{"compound": "Y-Fe-Ni compound YFeNi4", "space_group": "P-6m2, no. 187", "method": "r2SCAN", "ε_2 at 3 eV excluding the intraband (Drude) term": 13, "ε_2 at 5 eV excluding the intraband (Drude) term": 5.6}
{"compound": "Bi2YSbO8", "space_group": "Cmmm, no. 65", "method": "r2SCAN", "ε_2 at 3 eV excluding the intraband (Drude) term": 3.7, "ε_2 at 5 eV excluding the intraband (Drude) term": 2.7}
{"compound": "Y-Pt-Al compound YPt2Al3", "space_group": "C2/m, no. 12", "method": "r2SCAN", "ε_2 at 3 eV excluding the intraband (Drude) term": 8.1, "ε_2 at 5 eV excluding the intraband (Drude) term": 7.6}
{"compound": "Mg-Pd-Ag compound Mg6PdAg5", "space_group": "P2/m, no. 10", "method": "r2SCAN", "ε_2 at 3 eV excluding the intraband (Drude) term": 4.6, "ε_2 at 5 eV excluding the intraband (Drude) term": 2.8}
{"compound": "La-Ag-Zn compound La2Ag4Zn5", "space_group": "Fmmm, no. 69", "method": "r2SCAN", "ε_2 at 0.5 eV excluding the intraband (Drude) term": 76, "ε_2 at 0.75 eV excluding the intraband (Drude) term": 50, "ε_2 at 1 eV excluding the intraband (Drude) term": 42, "ε_2 at 1.25 eV excluding the intraband (Drude) term": 29, "ε_2 at 1.5 eV excluding the intraband (Drude) term": 22, "ε_2 at 2 eV excluding the intraband (Drude) term": 16}
{"compound": "CeY2N3 (cerium yttrium nitride)", "space_group": "P-3m1, no. 164", "method": "r2SCAN", "ε_2 at 0.5 eV excluding the intraband (Drude) term": 18, "ε_2 at 0.75 eV excluding the intraband (Drude) term": 8.7, "ε_2 at 1 eV excluding the intraband (Drude) term": 3.6, "ε_2 at 1.25 eV excluding the intraband (Drude) term": 3.5, "ε_2 at 1.5 eV excluding the intraband (Drude) term": 2.2, "ε_2 at 2 eV excluding the intraband (Drude) term": 3.6}
{"compound": "Y-Ni-Zn compound Y2NiZn7", "space_group": "P-4m2, no. 115", "method": "r2SCAN", "ε_2 at 0.5 eV excluding the intraband (Drude) term": 99, "ε_2 at 0.75 eV excluding the intraband (Drude) term": 49, "ε_2 at 1 eV excluding the intraband (Drude) term": 32, "ε_2 at 1.25 eV excluding the intraband (Drude) term": 21, "ε_2 at 1.5 eV excluding the intraband (Drude) term": 12, "ε_2 at 2 eV excluding the intraband (Drude) term": 9.8}
{"compound": "CoAl2", "space_group": "I4/mmm", "method": "r2SCAN", "ε_2 at 0.5 eV excluding the intraband (Drude) term": 8.4, "ε_2 at 0.75 eV excluding the intraband (Drude) term": 8.4, "ε_2 at 1 eV excluding the intraband (Drude) term": 11, "ε_2 at 1.25 eV excluding the intraband (Drude) term": 19, "ε_2 at 1.5 eV excluding the intraband (Drude) term": 23, "ε_2 at 2 eV excluding the intraband (Drude) term": 23}
{"compound": "YIrBN", "space_group": "P4/nmm", "method": "r2SCAN", "ε_2 at 0.5 eV excluding the intraband (Drude) term": 8.6, "ε_2 at 0.75 eV excluding the intraband (Drude) term": 16, "ε_2 at 1 eV excluding the intraband (Drude) term": 34, "ε_2 at 1.25 eV excluding the intraband (Drude) term": 21, "ε_2 at 1.5 eV excluding the intraband (Drude) term": 12, "ε_2 at 2 eV excluding the intraband (Drude) term": 8.7}
{"compound": "LaPtGa2Si (lanthanum platinum gallium silicide)", "space_group": "I4mm, no. 107", "method": "r2SCAN", "ε_2 at 3 eV excluding the intraband (Drude) term": 14, "ε_2 at 5 eV excluding the intraband (Drude) term": 8.1}
{"compound": "Mg-Ag-Bi compound MgAg4Bi", "space_group": "F-43m, no. 216", "method": "r2SCAN", "ε_2 at 3 eV excluding the intraband (Drude) term": 13, "ε_2 at 5 eV excluding the intraband (Drude) term": 3.8}
{"compound": "Ag-Au-Zn compound Ag3Au2Zn2", "space_group": "Immm, no. 71", "method": "r2SCAN", "ε_2 at 0.5 eV excluding the intraband (Drude) term": 111, "ε_2 at 0.75 eV excluding the intraband (Drude) term": 49, "ε_2 at 1 eV excluding the intraband (Drude) term": 21, "ε_2 at 1.25 eV excluding the intraband (Drude) term": 14, "ε_2 at 1.5 eV excluding the intraband (Drude) term": 11, "ε_2 at 2 eV excluding the intraband (Drude) term": 8.7}
{"compound": "Ca2MgPd3Ge4 (calcium magnesium palladium germanide)", "space_group": "P-4m2, no. 115", "method": "r2SCAN", "ε_2 at 3 eV excluding the intraband (Drude) term": 5.3, "ε_2 at 5 eV excluding the intraband (Drude) term": 6.3}
{"compound": "NiPS", "space_group": "Pmn2_1, no. 31", "method": "r2SCAN", "ε_2 at 3 eV excluding the intraband (Drude) term": 17, "ε_2 at 5 eV excluding the intraband (Drude) term": 6.4}
{"compound": "Y-Zr-Rh compound YZr4Rh5", "space_group": "P4/mmm, no. 123", "method": "r2SCAN", "ε_2 at 3 eV excluding the intraband (Drude) term": 12, "ε_2 at 5 eV excluding the intraband (Drude) term": 12}
{"compound": "Ca2GeSi2", "space_group": "C2/m, no. 12", "method": "r2SCAN", "ε_2 at 3 eV excluding the intraband (Drude) term": 16, "ε_2 at 5 eV excluding the intraband (Drude) term": 7.7}